DFT results

compound  system  method  elastic dipole P at charge +2, Fermi level at the valence band maximum, with P_ij = P δ_ij (positive for expansion of the host) [eV]
indium monophosphide (InP)  Bi-for-In substitution, ground-state configuration in each charge state  DD-r2SCAN  5.3